Computed values

r²SCAN with semicore states gives a Ga atom (bonded to 4 O at 1.84 to 1.85 Å) (the higher in coupling of 2 such) in amorphous InGaZnO4 quenched at 270 K/ps (pristine structure from quench run 6) (remark: such values missed their lab check; a learned potential made the glass) a ⁷¹Ga C_Q of 20.8 MHz.